DFT results

G0W0 from r²SCAN predicts that CoMg3O4 (Pm-3m) (start: r²SCAN) has a G₀W₀(r²SCAN) bandgap of 3.53 eV, a smallest direct QP gap between same-spin bands from single-shot GW on r2SCAN of 3.60 eV, a spin splitting of the conduction band edge (r2SCAN+G0W0) of 0.00 eV and a quasiparticle spin splitting of the VB edge in r²SCAN-based G_0W_0 of 0.00 eV.